Calculated properties

[HSE06 with spin-orbit coupling where it matters] WSeS (P-3m1): conduction-band effective mass = 0.55 m_0